{"compound": "Tl₃CaMn₂Cl₉", "space_group": "#164", "method": "r2SCAN+U+rVV10", "splitting between the top valence band and the next same-spin band [eV]": 0.00}
{"compound": "BaBeNpN₃", "space_group": "#2", "method": "r2SCAN", "barium electric field gradient (Vzz) [×10²¹ V/m²]": -15.6, "(Vxx − Vyy)/Vzz at the Ba site": 0.38, "abs(CQ) for Ba [MHz]": 89.0, "highest nuclear quadrupole resonance frequency of barium [MHz]": 45.5, "beryllium electric field gradient (Vzz) [×10²¹ V/m²]": 0.94, "(Vxx − Vyy)/Vzz at the Be site": 0.59}
{"compound": "Y₃Ru₄Ga₄", "space_group": "#217", "method": "r2SCAN", "gallium electric field gradient (Vzz) [×10²¹ V/m²]": -8.39, "(Vxx − Vyy)/Vzz at the Ga site": 0.00, "abs(CQ) for Ga [MHz]": 34.7, "highest nuclear quadrupole resonance frequency of gallium [MHz]": 17.3}
{"compound": "V5Ge2As", "space_group": "I4/mcm", "method": "r2SCAN", "mean atoms-in-molecules (AIM) charge on V [e]": 0.77, "mean atoms-in-molecules (AIM) charge on Ge [e]": -1.17, "mean atoms-in-molecules (AIM) charge on As [e]": -1.49}